Task: estimate the SCAN+rVV10 result for Ag$_{6}$GeSO$_{8}$ (I4$_{1}$/amd, No. 141) (under +4.5% shear between [100] and [001]).
Answer: energy relative to the unstrained structure 2.509 meV atom⁻¹ and shearing stress 1.377 GPa

Q: What does MACE-MPA-0+D3(BJ) (machine-learned potential) give for Pb$_{3}$O$_{4}$ (Pbam, No. 55) (+0.5% (001) biaxial strain)?
A: The energy relative to the unstrained structure is 0.228 meV atom⁻¹ and the direction-averaged in-plane stress σ$_{ip}$ (positive for tension) is 0.419 GPa.